Calculated properties

HSE06 run on interstitial C defect in the near-interface region of a SiO2/4H-SiC(1-100) stack, 0.6 Å deep in amorphous SiO2 measured from interface 2, +2 state with 1 C and 1 O neighbours, -2 state with 1 C and 2 Si neighbours (remark: one site in one model; this method missed its lab check) finished: trap energy ET − EV for the +2/+1 transition, with EV of 4H-SiC = 0.39 eV, depth of the +2/+1 charge transition level below the conduction band edge of 4H-SiC = 2.75 eV, (+2/+1) charge transition level above the a-SiO2 VBM = 2.87 eV, E_CBM(a-SiO2) − ε(+2/+1) = 4.60 eV, trap energy ET − EV for the +1/0 transition, with EV of 4H-SiC = 1.57 eV, depth of the +1/0 charge transition level below the conduction band edge of 4H-SiC = 1.56 eV